First-principles data

Cs6Li9SBr14 in Cm, no. 8 by SCAN → largest spin moment on one atom 0.410 μB
rutile GeO2, Mo_Ge center, substituted fraction x = 1/16 by DFT-PBEsol (remark: doubtful: differences from other cells or methods may come from unequal k-meshes, smearings or other settings) → largest spin moment on one atom 1.084 μB
(110)-oriented MnCoO4 surface in Imma, no. 74, film 4.0 angstroms in thickness by r2SCAN+rVV10 (remark: doubtful: the run may have ended in a false, metastable or unconverged electronic or spin state) → largest spin moment on one atom 2.390 μB
BeZnTe2 in Pmc2_1, no. 26, Zn_Te^{0} center (site 1 of 2), 32-site supercell by DD-RSH-CAM (remark: doubtful: the result may have an error that comes from the set-up or the analysis) → largest spin moment on one atom 0.218 μB
CaMn2NAs in Cmcm, no. 63 by DFT-r2SCAN → largest spin moment on one atom 3.309 μB
TiSi3O8 in P2/m, no. 10, N_O center (site 4 of 4), x_N = 12.5% by DFT-r2SCAN (remark: doubtful) → largest spin moment on one atom 0.601 μB
NdOBr in P4/nmm, no. 129 by LDA (VWN) → largest spin moment on one atom 2.992 μB
(001)-oriented FeTeO3F surface in P2_1/c, no. 14, film 18.5 angstroms in thickness by r2SCAN+rVV10 (remark: not the ground state) → largest spin moment on one atom 4.053 μB
CaCoF5 in C2/c, no. 15 by SOGGA (remark: not the ground state) → largest spin moment on one atom 3.113 μB
Tl3TiOF5 in P1, no. 1, Sb_Ti center, substituted fraction x = 1/4 by DFT-PBEsol (remark: doubtful: differences from other cells or methods may come from unequal k-meshes, smearings or other settings) → largest spin moment on one atom 0.164 μB
(110)-oriented TiMnIrSn surface in F-43m, no. 216, film 8.7 angstroms in thickness by DFT-PBEsol → largest spin moment on one atom 3.466 μB
Bi6O3GeS5 in Cm, no. 8, distant pair by BEEF-vdW → largest spin moment on one atom 0.491 μB
BaAg2VSe4 in I222 by DFT-HSE06 → largest spin moment on one atom 1.223 μB
SrLaNiO4 in I4mm, no. 107 by HISS → largest spin moment on one atom 1.263 μB
MoSn2O6 in P42/mnm, (001) surface, 4.9 Å film by HISS → largest spin moment on one atom 0.162 μB
(11-20)-oriented SrRuAlO6 surface in P312, no. 149, film 10.0 angstroms in thickness by DFT-HSE06 → largest spin moment on one atom 1.086 μB